{"compound": "triclinic LaYCrO6 (lanthanum yttrium chromium oxide)", "space_group": "P-1, No. 2", "method": "r²SCAN", "calculated bandgap [eV]": 2.15}
{"compound": "rhombohedral CaZr(BO3)2 (calcium zirconium borate)", "space_group": "R-3, No. 148", "method": "DD-r2SCANH with spin-orbit coupling", "DD-r2SCANH minimum direct gap minus fundamental gap [eV]": 0.00}
{"compound": "CuFeSc2O5", "space_group": "Pna21", "method": "r2SCAN+U", "calculated minimum direct band gap [eV]": 0.30}
{"compound": "Ni4Pd13Sn3", "space_group": "Pmm2", "method": "r²SCAN", "V/N [A^3/atom]": 14.7}
{"compound": "Be3Al2C3", "space_group": "R3m", "method": "diffusion Monte Carlo on cohesion (with LDA's fixed nodes, against r2SCAN)", "DMC correction to E_coh [eV/atom]": -0.17}
{"compound": "tetragonal V4O5 (vanadium oxide)", "space_group": "I4/m, No. 87", "method": "r2SCAN+U", "calculated minimum direct band gap [eV]": 0.86}
{"compound": "tetragonal BiSbO2Se", "space_group": "I4mm, No. 107", "method": "r2SCAN+rVV10", "E_form [eV/atom]": -1.08}
{"compound": "rhombohedral Cu2CrV3S8 (copper chromium vanadium sulfide)", "space_group": "R-3m, No. 166", "method": "r2SCAN+rVV10", "V/N [A^3/atom]": 16.9}
{"compound": "tetragonal Co4Pd4Zn intermetallic", "space_group": "I4/mmm, No. 139", "method": "r²SCAN", "calculated density [g/cm³]": 10.19, "energy relative to competing phases [meV atom⁻¹]": 112, "atomisation energy per atom [eV/atom]": 4.14, "total density of states (TDOS) at EF [per eV per atom]": 0.66}
{"compound": "SiAs2Se7", "space_group": "P63mc", "method": "r2SCAN+rVV10", "V/N [A^3/atom]": 26.4}
{"compound": "Co3Rh", "space_group": "Fm-3m", "system": "(110) surface", "method": "r²SCAN", "vacuum work function [eV]": 4.87}
{"compound": "tetragonal Nb4O5 (niobium oxide)", "space_group": "P42/nmc, No. 137", "system": "(111) facet", "method": "r²SCAN", "surface energy σ [J m⁻²]": 1.88}
{"compound": "BaMo2O4", "space_group": "P21212", "method": "r2SCAN+U", "site magnetic moment (max.) [Bohr magnetons]": 1.72, "spontaneous magnetization [T]": 0.00}
{"compound": "NiPd3Cu2", "space_group": "P4/mmm", "method": "r²SCAN", "calculated density [g/cm³]": 10.64, "energy relative to competing phases [meV atom⁻¹]": 19, "atomisation energy per atom [eV/atom]": 4.19, "total density of states (TDOS) at EF [per eV per atom]": 0.58}
{"compound": "monoclinic SrMo2O4 (strontium molybdenum oxide)", "space_group": "P21/m, No. 11", "method": "r²SCAN", "calculated density [g/cm³]": 6.29, "energy relative to competing phases [meV atom⁻¹]": 59, "atomisation energy per atom [eV/atom]": 5.80}
{"compound": "tetragonal LaCo4Ge6 (lanthanum cobalt germanide)", "space_group": "I-42m, No. 121", "method": "r²SCAN", "calculated density [g/cm³]": 7.86, "energy relative to competing phases [meV atom⁻¹]": 56, "atomisation energy per atom [eV/atom]": 4.45, "total density of states (TDOS) at EF [per eV per atom]": 0.44}
{"compound": "tetragonal ordered Sn0.5Si0.5O2", "space_group": "I41/amd, No. 141", "method": "r2SCAN+rVV10", "V/N [A^3/atom]": 10.5}
{"compound": "Li2Pd(OH)6", "space_group": "P-3", "method": "r2SCAN+rVV10", "E_form [eV/atom]": -1.23}
{"compound": "trigonal CuSbTeSe", "space_group": "P3m1, No. 156", "method": "HSE", "calculated minimum direct band gap [eV]": 1.16}
{"compound": "rhombohedral Y9Sb7O24", "space_group": "R3m, No. 160", "method": "diffusion Monte Carlo on cohesion (with LDA's fixed nodes)", "DMC cohesive energy [eV/atom]": 5.90}
{"compound": "orthorhombic Co5AlSi2 (cobalt aluminum silicide)", "space_group": "Immm, No. 71", "method": "r²SCAN", "bulk modulus B0 [GPa]": 215}
{"compound": "cubic MgMo2O4 (magnesium molybdenum oxide)", "space_group": "Fd-3m, No. 227", "method": "HSE", "V/N [A^3/atom]": 11.6}
{"compound": "orthorhombic SrCaAu2As2 (strontium calcium gold arsenide)", "space_group": "Imm2, No. 44", "method": "r²SCAN", "calculated density [g/cm³]": 7.72, "energy relative to competing phases [meV atom⁻¹]": 83, "atomisation energy per atom [eV/atom]": 3.69, "total density of states (TDOS) at EF [per eV per atom]": 0.25}
{"compound": "MnAs", "space_group": "P4/nmm", "method": "r²SCAN", "E_form [eV/atom]": -0.18, "experimental value": "MnAs (P63/mmc): formation enthalpy = -14 kcal/mol (298 K)"}